When the (111) surface of Co3InC [Pm-3m] is calculated with DFT (r2SCAN), the γ_surf is 1.97 J/m². When a (112)-oriented surface of chalcopyrite-type ZnSnP₂ is calculated with DFT (r2SCAN) (remark: may be polar), the γ_surf is 1.01 J/m². When Mn3 Pt5 [No. 65] is calculated with DFT (r2SCAN), the maximum on-site magnetic moment is 4.04 μB, the spontaneous magnetization is 0.42 T, the magnitude of the spin polarization at the Fermi level is 18 % and the E(lowest non-FM order) − E(FM) is -132 meV per magnetic atom. We ran DFT (r2SCAN) on Y2ZrN3 [P-3m1] and found that its bulk modulus B is 200 GPa.